When a substitutional Pt impurity at the Pd site (next to 8 Pd and 4 Ta) in Ta-Pd-Bi compound TaPd6Bi in P4/mmm (1-in-24 replacement) is calculated with DFT-r2SCAN, the ΔE_sub is -0.35 eV. We ran r2SCAN+D3(BJ)-ATM on Hf substituting for Ta in ZrTaN3 in Pnma (1 in 8) (remark: doubtful: it includes the strain energy of another functional's geometry) and found that its ΔE_sub is 0.00 eV. When a substitutional Zr impurity at the Mo site (site 1 of 2) in MoN (molybdenum nitride) in P6_3/mmc (1-in-36 replacement) is calculated with DFT-r2SCAN (remark: doubtful), the ΔE_sub is -2.38 eV. When Sb substituting for Ge (site 3 of 3) in SnGe5Te6 in Pm (1 in 10) is calculated with DFT-r2SCAN, the ΔE_sub is 0.57 eV. When a substitutional Co impurity at the Ir site (next to 2 In and 10 Ir) in Ir-In compound Ir8In in I4/mmm (1-in-24 replacement) is calculated with DFT-PBEsol, the ΔE_sub is -0.07 eV. We ran DFT (LDA) on P substituting for Te in kotulskite (PdTe) in P63/mmc (1 in 16) (remark: doubtful: it includes the strain energy of another functional's geometry) and found that its ΔE_sub is 0.56 eV. We ran DFT-HSE06 on a substitutional Au impurity at the Ag site (site 1 of 2) in Ti-Ag-Zn compound TiAg3Zn12 in P4/mmm (1-in-6 replacement) and found that its ΔE_sub is -0.47 eV. We ran DFT-r2SCAN on a substitutional B impurity at the Ga site (site 1 of 3) in Sc2In3Ga3N8 (scandium indium gallium nitride) in P3m1 (1-in-12 replacement) and found that its ΔE_sub is 1.03 eV. We ran rVV10 on a substitutional Ru impurity at the Ga site in GaS (gallium sulfide) in R-3m (1-in-14 replacement) and found that its ΔE_sub is 2.69 eV. When Cr substituting for Mg in MgO in Fm-3m (1 in 27) is calculated with DFT-r2SCAN, the ΔE_sub is 3.04 eV. We ran PET-OMat-S (machine-learned potential) on a substitutional Sn impurity at the Si site in tetragonal SiS2 in I-42d (1-in-16 replacement) and found that its ΔE_sub is 0.97 eV. When a substitutional Ba impurity at the Sr site in SrCaGe (strontium calcium germanide) in P31m (1-in-9 replacement) is calculated with DFT-r2SCAN, the ΔE_sub is 0.11 eV.